Compound; Case; Functional; Remark; Result
SnS-type SiTe monolayer; polar input structure, geometry optimized; DFT (PBEsol); "not checked against measurements; another form is lower than the polar one"; computed band-gap energy 0.18 eV
α-cristobalite SiO2(101) with 4.9 single silanols per nm²; "reaction O-La(C5H5)2* + O3 → O-La(C5H5)(C5H5O3)* (oxidant's insertion; following O-H* + LaCp3 → O-La(C5H5)2* + CpH; the grafted La is bonded to two O and two OH of the surface), 1.63 nm² cell"; r2SCAN+rVV10; its electronic state is in doubt; ΔZPE_ads before reaction 0.03 eV